Computed values

HfTi3Si2Ge2 (space group Pm, No. 6), +2% uniaxial strain parallel to [100]; PBEsol; calculated band-gap energy: 0.00 eV
ordered EuCd0.5Zn0.5 (space group P4/mmm, No. 123), at a pressure of 2 GPa; r2SCAN; net spin moment: 3.52 μB/atom